DFT-r2SCAN run on Cd2 Tm1 (P6/mmm, No. 191) (remark: 4f moments left out) finished: net moment = 0.00 μB/atom
DFT-PBE run on As2 Ba2 Mg1 (Cmc21, No. 36) finished: net moment = 0.00 μB/atom
DFT-r2SCAN run on Ca3 Li6 Mg2 O8 (R3m, No. 160) finished: net moment = 0.00 μB/atom
r2SCAN+rVV10 run on Al2Si2O5(OH)4·H2O (P1, No. 1) finished: net moment = 0.00 μB/atom
DFT-PBE run on Eu2(CN2)Cl2 (C2/m) finished: net moment = 2.00 μB/atom
DFT-r2SCAN run on Cu1 Ga1 S2 (Cm, No. 8) finished: net moment = 0.00 μB/atom
r2SCAN+rVV10 run on Cs1 P3 Zn4 (P4/mmm, No. 123) finished: net moment = 0.00 μB/atom
DFT-r2SCAN run on Nb3C2N (P63/mcm) finished: net moment = 0.00 μB/atom
r2SCAN+rVV10 run on Cl2 Mg2 S1 (P-3m1, No. 164) finished: net moment = 0.00 μB/atom
r2SCAN+U run on Cl4 Cr1 Cs2 (Cmce, No. 64) (remark: the magnetic order is undecided) finished: net moment = 0.57 μB/atom
DFT-r2SCAN run on B5 Os1 Sc1 W3 (Cmcm, No. 63) finished: net moment = 0.03 μB/atom
DFT-r2SCAN run on Ce4AuN4Br3 (P4mm) finished: net moment = 0.00 μB/atom
DFT-r2SCAN run on Al1 As2 K3 O6 (P-3m1, No. 164) finished: net moment = 0.00 μB/atom
r2SCAN+rVV10 run on Cl7 Cs1 Nb2 (Fdd2, No. 43) finished: net moment = 0.00 μB/atom
DFT-r2SCAN run on Co3 Fe2 Ge2 Ni1 (Pn-3m, No. 224) finished: net moment = 1.40 μB/atom
DFT-r2SCAN run on Co3 Fe1 Mn2 Sb3 (Imm2, No. 44) finished: net moment = 1.11 μB/atom